| Formula | Space group | Theory | Remark | Result |
|---|---|---|---|---|
| monoclinic Cu2S3Zr | P21/m | r2SCAN + SOC | - | magnitude of the valence-band spin splitting 0.00 meV; α (VB spin splitting) 0.00 eV Å; SOC-induced conduction-band spin splitting 0.00 meV; spin-splitting parameter α of the conduction band 0.00 eV Å |
| cubic BaF12Pd4 | Im-3m | r²SCAN | - | real part of the relative permittivity at 633 nm 0.31; optical dielectric constant (imaginary part, 633 nm) 7.5 |
| TiTa2Si6 | C222 | r²SCAN | - | ΔEf -0.50 eV atom⁻¹ |
| hexagonal MnMoSe4 | P-6m2 | r2SCAN+rVV10 | - | effective mass of holes in the a–b plane 0.91 mₑ; c-axis hole effective mass 4.5 mₑ |
| Sc3CoSi2 | Pnma | r²SCAN | - | Co-site Vzz 11.0 ×10²¹ V/m²; EFG asymmetry (Co) 0.13; Co NQCC (absolute value) 112 MHz; highest Co NQR frequency 23.9 MHz |
| cubic Au3Sn4U3 | I-43d | r²SCAN | - | ΔEf -0.41 eV atom⁻¹ |
| orthorhombic Ag2Ba6In | Immm | r²SCAN | metallic, and in good metals electrons carry most of the heat | B/G 1.66; P-wave velocity VP 2.41 km/s; transverse speed of sound 1.39 km/s; Debye-averaged speed of sound 1.54 km/s; T_Debye 130 K; minimal lattice thermal conductivity (k_min) 0.23 W/mK |
| cubic Cr4GaW | F-43m | r²SCAN | - | Drude plasma frequency 4.65 eV; square root of the mean-square Fermi velocity 4.40 ×10⁵ m/s; ρλ 10.2 ×10⁻¹⁶ Ω m² |